DFT results

Ga dangling bond (backed by two As and one O) with added O near the interface of Al2O3 on cation-terminated In0.5Ga0.5As(001), 0.4 Å deep in In$_{0.5}$Ga$_{0.5}$As, from interface 1 at its cation-terminated top (001) face bordering Al$_2$O$_3$ | r2SCAN (remark: one site in one model; one charge is only metastable; a lower structure may be missing; the passivant also bonds to other atoms; the same calculation in HSE06 missed its lab check) | transition level above valence band of In0.5Ga0.5As (+1/0) 0.96 eV